Computed values

| compound | space group | case | functional | remark | surface energy γ [J/m2] |
|---|---|---|---|---|---|
| Cs2CeCl6 | Fm-3m | (111) surface, 12.2 Å film | MACE-MPA-0 (machine-learned potential) | - | 0.04 |
| rhombohedral Cu2Ag7 | R-3 | (0001) face, 13.6 Å thick | r2SCAN+rVV10 | - | 1.16 |
| Ni2H | P-3m1 | (10-10) surface, 10.9 Å film | DFT-r2SCAN | - | 2.18 |
| cubic RhMnSb | F-43m | (110) face, 4.2 Å thick | WC | doubtful: it includes the strain energy of another functional's geometry | 1.38 |
| monoclinic HgAg2GeS3Se | Cm | (010) face, 4.0 Å thick | rMS-RPBEl | doubtful: it includes the strain energy of another functional's geometry | 0.15 |
| tetragonal CdTe | P42/mnm | (001) face, 11.5 Å thick | DFT-PBEsol | - | 0.26 |
| tetragonal Bi2InY | P4/mmm | (110) face, 8.8 Å thick | WC | doubtful: it includes the strain energy of another functional's geometry | 0.55 |
| FeIr8 | I4/mmm | (110) surface, 11.4 Å film | DFT-HSE06 | doubtful: it includes the strain energy of another functional's geometry | 3.16 |